Computed values

orthorhombic Hf$_2$ZrCo$_4$Ge$_2$Si$_2$ (space group Immm) by PBEsol -> DOS within ~0.4 eV of E$_F$ 0.659 states/eV per atom, Voigt–Reuss–Hill shear modulus 111.2 GPa, VRH Young's modulus 279.6 GPa, ν$_H$ 0.257, aggregate compressional wave velocity V$_P$ 5.950 km s⁻¹, speed of sound (shear waves, polycrystal) 3.404 km s⁻¹
Co6HfTaTiSi6 (space group Fmm2) by r2SCAN -> DOS within ~0.4 eV of E$_F$ 0.484 states/eV per atom
monoclinic zirconium niobium carbide (Zr$_5$NbC$_5$) (space group C2/m), uniaxial [001] strain of +0.75% by PBEsol -> DOS within ~0.4 eV of E$_F$ 0.334 states/eV per atom, E(ε) − E(0) 0.824 meV/atom, uniaxial tensile stress (negative in compression) 2.614 GPa
trigonal Pd-Pt-Sn compound PdPt$_6$Sn$_4$ (space group P3m1) by r2SCAN -> DOS within ~0.4 eV of E$_F$ 0.381 states/eV per atom